{"compound": "Sc3Ru3GeAs2", "space_group": "P-62m", "method": "r²SCAN", "EFG Vzz (Sc) [×10²¹ V/m²]": -1.85, "(Vxx − Vyy)/Vzz at the Sc site": 0.52, "size of the Sc NMR quadrupolar coupling CQ [MHz]": 9.85, "highest Sc NQR frequency [MHz]": 2.05, "EFG Vzz (Ru) [×10²¹ V/m²]": 2.71, "(Vxx − Vyy)/Vzz at the Ru site": 0.23}
{"compound": "Ca3La3(BO3)5", "space_group": "P63mc", "method": "r²SCAN", "EFG Vzz (Ca) [×10²¹ V/m²]": 3.39, "(Vxx − Vyy)/Vzz at the Ca site": 0.56, "size of the Ca NMR quadrupolar coupling CQ [MHz]": 3.34, "highest Ca NQR frequency [MHz]": 0.693, "EFG Vzz (La) [×10²¹ V/m²]": 7.97, "(Vxx − Vyy)/Vzz at the La site": 0.27}